{"compound": "VB3", "space_group": "C2/m, No. 12", "method": "DFT (r2SCAN)", "lattice constant a [angstrom]": 7.588, "b lattice parameter [angstrom]": 2.942, "c-axis lattice parameter [angstrom]": 5.890, "calculated density [g/cm3]": 4.492, "mean NN distance [angstrom]": 1.843, "interaxial angle β in the conventional cell [deg]": 110.3}
{"compound": "MgPbSSe (11-20)", "space_group": "P-6m2, No. 187", "system": "8.0 Å thick film", "method": "DFT (r2SCAN)", "E_vac − E_VBM [eV]": 5.41}
{"compound": "Hf3Si2 (101)", "space_group": "P4/mbm, No. 127", "system": "8.0 Å thick film", "method": "CHGNet 0.3.0 (machine-learned potential)", "surface energy [J/m²]": 1.61}
{"compound": "Ge7Si2C3", "space_group": "Cm, No. 8", "system": "V(Ge)^{0} center (site 1 of 7), 36-atom host supercell, chemical potentials taken from the elemental phases", "method": "PET-OMAD-S (machine-learned potential)", "defect formation energy [eV]": 0.84}
{"compound": "CaHf3Pd12", "space_group": "P4/mmm, No. 123", "system": "W(Hf) center (site 1 of 2), 1 out of 6", "method": "DFT (r2SCAN)", "lattice constant a [angstrom]": 3.988, "c-axis lattice parameter [angstrom]": 16.07, "⟨d⟩ from the doped site to its 12 NNs [angstrom]": 2.769, "volume change per atom [%]": -0.693}
{"compound": "Nb6WPt", "space_group": "I4/mmm, No. 139", "method": "PET-OMAD-S (machine-learned potential)", "enthalpy of formation [eV/atom]": -0.14}
{"compound": "Ag2HgGeS3Se", "space_group": "Cm, No. 8", "system": "Ga(Hg) center, 1 out of 4", "method": "DFT-PBEsol", "remark": "doubtful", "ΔE_sub [eV]": -0.46}
{"compound": "LiC2HO2 (010)", "space_group": "P-1, No. 2", "system": "9.4 Å thick film", "method": "optB88-vdW", "electron affinity (EA) [eV]": 3.60}
{"compound": "Ti4MoC4 (100)", "space_group": "I4/m, No. 87", "system": "10.1 Å thick film", "method": "DFT (r2SCAN)", "density of states within about 0.2 eV of the Fermi energy [states/eV per atom]": 0.437}
{"compound": "NaOsO3 (001)", "space_group": "Pnma, No. 62", "system": "10.6 Å thick film", "method": "DFT (r2SCAN)", "mean NN distance [angstrom]": 1.968, "film thickness t from the outermost nuclear positions [angstrom]": 9.949, "closest atom–atom distance [angstrom]": 1.778}
{"compound": "ordered Ga0.2Al0.8P0.4Sb0.6", "space_group": "Imm2, No. 44", "system": "V(Sb)^{0} center (next to 4 Al), 30-atom host supercell, chemical potentials taken from the elemental phases", "method": "r²SCAN+D4", "defect formation energy [eV]": 3.64}
{"compound": "Pt3Al", "space_group": "Pm-3m", "system": "Ti substituting for Pt, 8.33% Ti", "method": "DFT (r2SCAN)", "lattice constant a [angstrom]": 3.900, "⟨d⟩ from the doped site to its 12 NNs [angstrom]": 2.760, "volume change per atom [%]": 0.709}
{"compound": "Ba2HfS2Se2 (001)", "space_group": "I4/mmm, No. 139", "system": "16.2 Å thick film", "method": "hybrid DFT (HSE06)", "mean NN distance [angstrom]": 2.765, "film thickness t from the outermost nuclear positions [angstrom]": 13.64, "closest atom–atom distance [angstrom]": 2.481}
{"compound": "Sc3Rh4Zn", "space_group": "R-3m", "system": "(10-10) surface, 6.4 Å film", "method": "DFT-PBEsol", "surface energy [J/m²]": 2.08}
{"compound": "PdPbF6", "space_group": "R-3, No. 148", "system": "O(F) center, 1 out of 24", "method": "DFT-PBEsol", "net magnetic moment of the simulation cell (spin only) [μ_B]": 1, "largest atomic spin magnetic moment [μ_B]": 0.521}
{"compound": "CoNi2Si3", "space_group": "P4/mmm, No. 123", "method": "rSCAN", "density of states within about 0.4 eV of the Fermi energy [states/eV per atom]": 0.419}